Si-terminated fluorite CoSi2(111) with a flat, clean surface, cut with its top layer 0.77 Å above the next (Co) layer, primitive surface cell; r²SCAN + Boltzmann transport (remark: this method missed its lab check on pure metals); diffuse scattering fraction 1 - p (0 for specular scattering): 0.310; resistivity size-effect coefficient per surface, Δρ × t, thick-film limit: 5.85 μΩ cm nm; drift-momentum loss fraction 1 − p on electron scattering, as calculated before relaxation (specular = 0): 0.314; resistivity increase due to surface scattering times film thickness, per surface, for thick films with specularity set to zero: 18.88 μΩ cm nm
D513 Ni2Al3(11-20) with one adsorbed F atom per cell, 135 Å² surface cell; LAK + Boltzmann transport (remark: the same calculation in r2SCAN missed its lab check on pure metals); diffuse scattering fraction 1 - p (0 for specular scattering): 0.240; Δρ·d per surface, thick-film limit, averaged over current directions: 7.59 μΩ cm nm; thickness-normalized surface resistivity contribution, Δρ·t per surface, thick film, [0001] current direction: 8.47 μΩ cm nm; thickness-normalized surface resistivity contribution, Δρ·t per surface, thick film, [1-100] current direction: 6.71 μΩ cm nm; diffuse surface scattering cross section per defect: 23.1 Å²; increase in ρt over the clean surface, normalized to 1 defect per nm²: 7.30 μΩ cm nm
ideal flat ScAl(110) surface in the CsCl-type phase, free of adsorbates, surface area per cell: 128 Å²; PBEsol + Boltzmann transport (remark: the same calculation in r2SCAN missed its lab check on pure metals; the bare face reconstructs in this cell); diffuse scattering fraction 1 - p (0 for specular scattering): 0.045; Δρ·d per surface, thick-film limit, averaged over current directions: 1.72 μΩ cm nm; thickness-normalized surface resistivity contribution, Δρ·t per surface, thick film, [001] current direction: 0.56 μΩ cm nm; thickness-normalized surface resistivity contribution, Δρ·t per surface, thick film, [1-10] current direction: 2.82 μΩ cm nm; drift-momentum loss fraction 1 − p on electron scattering, as calculated before relaxation (specular = 0): 0.025; resistivity increase due to surface scattering times film thickness, per surface, for thick films with specularity set to zero: 37.96 μΩ cm nm
fluorite AuAl2(110) under a thin melt-quenched SiO2 layer, layer loading 39 atoms per square nanometre, mean of 2 model structures, 153 Å² cell in plane; PBEsol with spin–orbit coupling + Boltzmann transport (remark: the same calculation in r2SCAN missed its lab check on pure metals; a learned potential made the layer; the bare face reconstructs in this cell); diffuse scattering fraction 1 - p (0 for specular scattering): 0.817; Δρ·d per surface, thick-film limit, averaged over current directions: 16.30 μΩ cm nm; thickness-normalized surface resistivity contribution, Δρ·t per surface, thick film, [1-10] current direction: 18.03 μΩ cm nm; thickness-normalized surface resistivity contribution, Δρ·t per surface, thick film, [001] current direction: 14.58 μΩ cm nm
IrAl (110) face, CsCl-type, carrying 7.9 deposited carbon atoms per square nanometre, put down at random and annealed, average of 2 samples, 101 Å² surface supercell; PBEsol + Boltzmann transport (remark: the same calculation in r2SCAN missed its lab check on pure metals; a wider cell would probably scatter more); diffuse scattering fraction 1 - p (0 for specular scattering): 0.505; Δρ·d per surface, thick-film limit, averaged over current directions: 20.63 μΩ cm nm; thickness-normalized surface resistivity contribution, Δρ·t per surface, thick film, [001] current direction: 15.31 μΩ cm nm; thickness-normalized surface resistivity contribution, Δρ·t per surface, thick film, [1-10] current direction: 25.77 μΩ cm nm
C54 TiSi2(001) with one adsorbed Cl atom per cell, 157 Å² surface cell, with a the shortest axis and c the longest; LAK + Boltzmann transport (remark: the same calculation in r2SCAN missed its lab check on pure metals; the bare face reconstructs in this cell); diffuse scattering fraction 1 - p (0 for specular scattering): 0.479; Δρ·d per surface, thick-film limit, averaged over current directions: 7.84 μΩ cm nm; thickness-normalized surface resistivity contribution, Δρ·t per surface, thick film, [100] current direction: 7.76 μΩ cm nm; thickness-normalized surface resistivity contribution, Δρ·t per surface, thick film, [010] current direction: 7.93 μΩ cm nm; diffuse surface scattering cross section per defect: 33.3 Å²; increase in ρt over the clean surface, normalized to 1 defect per nm²: 5.44 μΩ cm nm
ruthenium adsorption system on fcc iridium (100) with one adsorbed atom per cell, surface area per cell: 118 Å²; LAK + Boltzmann transport (remark: the same calculation in r2SCAN missed its lab check); diffuse scattering fraction 1 - p (0 for specular scattering): 0.525; resistivity size-effect coefficient per surface, Δρ × t, thick-film limit: 3.94 μΩ cm nm; diffuse surface scattering cross section per defect: 30.6 Å²; increase in ρt over the clean surface, normalized to 1 defect per nm²: 2.30 μΩ cm nm
Ti-adsorbed NiSi(010) surface in the MnP structure, 1 Ti atom per cell, surface area per cell: 114 Å²; r²SCAN + Boltzmann transport (remark: this method missed its lab check on pure metals); diffuse scattering fraction 1 - p (0 for specular scattering): 0.773; Δρ·d per surface, thick-film limit, averaged over current directions: 16.77 μΩ cm nm; thickness-normalized surface resistivity contribution, Δρ·t per surface, thick film, [100] current direction: 12.98 μΩ cm nm; thickness-normalized surface resistivity contribution, Δρ·t per surface, thick film, [001] current direction: 20.56 μΩ cm nm; diffuse surface scattering cross section per defect: 43.3 Å²; increase in ρt over the clean surface, normalized to 1 defect per nm²: 9.39 μΩ cm nm
D022 Al3Hf(112) roughened by 0.5 monolayer of its own atoms on random lattice sites, mean of 2 samples, 116 Å² surface cell; LAK + Boltzmann transport (remark: the same calculation in r2SCAN missed its lab check on pure metals); diffuse scattering fraction 1 - p (0 for specular scattering): 0.884; Δρ·d per surface, thick-film limit, averaged over current directions: 23.38 μΩ cm nm; thickness-normalized surface resistivity contribution, Δρ·t per surface, thick film, [11-1] current direction: 26.90 μΩ cm nm; thickness-normalized surface resistivity contribution, Δρ·t per surface, thick film, [1-10] current direction: 19.84 μΩ cm nm
L12 Al3Zr(111) under a thin melt-quenched TiN layer, layer loading 43 atoms per square nanometre, mean of 2 model structures, 116 Å² cell in plane; PBEsol + Boltzmann transport (remark: the same calculation in r2SCAN missed its lab check on pure metals; a learned potential made the layer; so thin a layer can crystallize, which makes the result depend on the cell; a wider cell would probably scatter more; a lower electronic state was found but not used); diffuse scattering fraction 1 - p (0 for specular scattering): 0.651; resistivity size-effect coefficient per surface, Δρ × t, thick-film limit: 11.21 μΩ cm nm
L12 Al3Lu(111) with a flat, clean surface, surface area per cell: 120 Å²; PBEsol + Boltzmann transport (remark: the same calculation in r2SCAN missed its lab check on pure metals); diffuse scattering fraction 1 - p (0 for specular scattering): 0.623; resistivity size-effect coefficient per surface, Δρ × t, thick-film limit: 13.20 μΩ cm nm; drift-momentum loss fraction 1 − p on electron scattering, as calculated before relaxation (specular = 0): 0.639; resistivity increase due to surface scattering times film thickness, per surface, for thick films with specularity set to zero: 21.19 μΩ cm nm
fcc Ir(111) under a graphene monolayer, surface area per cell: 102 Å²; LAK + Boltzmann transport (remark: the same calculation in r2SCAN missed its lab check); diffuse scattering fraction 1 - p (0 for specular scattering): 0.490; resistivity size-effect coefficient per surface, Δρ × t, thick-film limit: 2.90 μΩ cm nm